Simulation summary

Ca2Ir2Al3 (C2/m), (001) surface, 12.8 Å film; hybrid DFT (HSE06) (remark: doubtful: it includes the strain energy of another functional's geometry); surface energy γ: 1.28 J/m^2
Sn₂Se₃ (#164); rVV10; atomic volume: 27.4 Å^3/atom
PbCdSn₂S₄ (#6), neutral tin monovacancy (V_Sn) (3-fold site), 32-site supercell; r²SCAN+rVV10; mean radial displacement of the defect's first coordination shell (positive outward): 0.001 Å; maximum host-atom displacement: 0.368 Å
NbIr (#123), substitutional manganese on the iridium site (Mn_Ir), 1 of 16 replaced; DFT (r2SCAN); ΔE_sub: 1.19 eV